First-principles data

Mg<sub>2</sub>PbTi in P4/mmm, No. 123, using the Mg<sub>2</sub>TiHg cell parameters / DFT-PBEsol / calculated band gap E<sub>g</sub>: 0.00 eV